[MACE-MPA-0 (machine-learned potential)] Zr₃Co₃Zn₂Hg (Amm2, No. 38), Amm2 ordering, 50% unlike pairs: ΔE relative to the Amm2 ordered structure (33% unlike pairs) = 2.150 meV atom⁻¹
[r2SCAN] Zr₃Pd₃Al₂Ga (Ama2, No. 40): ΔE relative to the Amm2 ordered structure (33% unlike pairs) = 2.448 meV atom⁻¹